| compound | system | functional | remark | result |
|---|---|---|---|---|
| adsorbate-free W (110) facet | surface W atom (bonded to 10 W, and to 2 C of the adsorbate; 0.1 Å above the adsorbate-free surface's top heavy atom) beside intact adsorbed ZrCp(NMe2)3, at a coverage of 0.88/nm² | PBEsol ΔSCF on r2SCAN+rVV10 geometries | its lab check passed, but had no case like this; partly dissociated, with a bond stretched by over 18% | binding energy of the W 4f7/2 photoemission line (zero at the Fermi level, calibrated using one measured line) 31.33 eV; ΔE$_{B}$(W 4f7/2) relative to the substrate line -0.06 eV |
| monoclinic HfO$_{2}$(-111) hydroxylated to 2.3 bridged and 2.3 terminal OH groups/nm² | C atom (in C8H19HfO3; bonded to 3 H and C; one of 6 alike) of the adsorbed product of the step O-Hf(OtBu)3* + H2O → O-Hf(OH)(OtBu)2* + tBuOH (earlier: Hf(OtBu)4 binds at O-H and loses OtBu as tBuOH), at a coverage of 0.76/nm² | r2SCAN+rVV10 | the product may have lower forms | d_C-H 1.09 angstrom; d(C–C) 1.53 angstrom; height relative to the topmost heavy atom of the surface before adsorption 4.6 angstrom |
| single W adatom at a densely packed step edge of Nb(110) | - | transition-state theory on PBEsol | the same calculation in r2SCAN+rVV10 missed its lab check on barriers; the adatom is metastable, as it's lower once it enters or rearranges the surface | Γ$_{hop}$ per path on the terrace at 25 °C 11000 s⁻¹; Γ$_{hop}$ per path on the terrace at 100 °C 470000 s⁻¹; Γ$_{hop}$ per path on the terrace at 250 °C 3.4e+07 s⁻¹; Γ$_{hop}$ per path on the terrace at 400 °C 3.6e+08 s⁻¹ |
| freestanding anatase (I41/amd) TiO$_{2}$ (100) slab with 8 cation layers | (2×1) surface cell, 3 extra O in peroxide form per face per 72 Å² | r2SCAN+rVV10 | the same calculation in HSE06 missed its lab check; the k-mesh can miss a band edge | depth of the bulk valence band maximum below the average of the two surface vacuum levels 7.65 eV |
| wurtzite GaN co-doped with Mg (4.17% of cation sites) and Ta (2.08% of cation sites) | 0 GPa, one Ga$_{45}$Mg$_{2}$TaN$_{48}$ quasirandom supercell, spatially uniform +P to −P switching through P6_3/mmc | r2SCAN+rVV10 | not checked against measurements | activation barrier for ferroelectric switching 432.3 meV per formula unit; energy offset of the reversed-polarization state from the starting state, without dopant migration 0.4 meV per formula unit; spontaneous polarization P$_{s}$ (half the switched charge along c) 132.5 μC/cm2 |
| Zr-site-substituted SrZrO$_{3}$ in the perovskite structure (1 Ge per 8 f.u.) | fully relaxed, space group P-1, pseudocubic a ≤ b ≤ c, single-domain response at constant strain, 0 K | PBEsol | not checked against measurements | relative permittivity ε$_{r}$ in the a direction from the D–E chord between ±1 MV/cm 42.6; P$_{ind}$ along a at 1 MV/cm 3.68 μC/cm2; stored energy density at 1 MV/cm along a 1.82 J/cm³ |
| Si-rich hydrogenated amorphous silicon nitride (a-SiN:H, 13 at.% H, Si$_{52}$N$_{56}$H$_{16}$ supercell) | reaction Si-H + HBr → Si-Br + H2 of one molecule with one Si-H bond, representative Si–H bond (1.48 Å) at an Si with 1 H, 2 N and 1 Si neighbours, the leaving H having 1 Si neighbours | r2SCAN on r2SCAN+rVV10 geometries | not checked against measurements; the glass is a bond-switching model; other bonds change too; the molecule is no longer intact at the start | encounter complex energy relative to the infinitely separated molecule and glass 0.26 eV |
| reaction CH$_{2}$CHCHO* + O* → CH$_{2}$CHCO* + OH* on the Ni(111) surface | - | r2SCAN+rVV10//rev-vdW-DF2 | the same calculation in rev-vdW-DF2 missed its lab check | activation barrier from reactants adsorbed at infinite separation 1.42 eV |
| reaction Ru(PhEt)* + O* → Ru* + cyclo[C(CH2CH3)CH(O)CHCHCHCH]* on Ru(10-11) | PhEt: ethylbenzene | harmonic transition-state theory on optB88-vdW//rev-vdW-DF2 | the same calculation in rev-vdW-DF2 missed its lab check on barriers; the saddle is only one stage's, and another may be higher; DFT didn't follow the whole path | log10 of the forward reaction rate per site in s⁻¹ at unit coverages and 200 °C -13.4; log10 of the forward reaction rate per site in s⁻¹ at unit coverages and 300 °C -8.9; log10 of the forward reaction rate per site in s⁻¹ at unit coverages and 400 °C -5.8; log10 of the reverse rate constant in s⁻¹ at 300 °C, per site at unit coverages 0.0 |
| single layer of SnS-type SnSiSeTe with Si and Te in the upper sublayer and Sn and Se in the lower sublayer | polar input structure, geometry optimized | r²SCAN | not checked against measurements; another form is lower than the polar one | valence band maximum with respect to the top-surface vacuum level -4.514 eV; vacuum-aligned CBM (top-side vacuum reference) -3.835 eV |
| oxidation by aqueous H$_{2}$O$_{2}$ of the Si–Si bond in silicon modeled as a SiH$_{2}$(SiH$_{3}$)–SiH$_{3}$ cluster | no additional explicit waters, 1 M etchant, concerted oxidation | ωB97M-V/SMD//B3LYP-D4 | this method missed its lab check | electronic complexation energy (reactant complex minus separated reactants) -11.3 kJ mol⁻¹; electronic energy of the transition state relative to the separated reactants (2 Si-O bonds form, Si-Si breaks and O-O breaks) 113.8 kJ/mol; product complex (PC) electronic energy relative to infinitely separated reactants -514.6 kJ mol⁻¹ |
| (Zn, Ti) co-doped layered hexagonal AlN with 16.7% Zn and 16.7% Ti on the cation sites, layers held flat | on a wurtzite-phase (0001) template at -1% epitaxial strain, single quasirandom Al$_{32}$Zn$_{8}$Ti$_{8}$N$_{48}$ supercell | r2SCAN+rVV10 | - | effective coordination number of aluminum 3.4; mean bond length around Al 1.808 angstrom; effective coordination number of zinc 3.3; mean bond length around Zn 1.899 angstrom; effective coordination number of titanium 3.7; mean bond length around Ti 1.875 angstrom |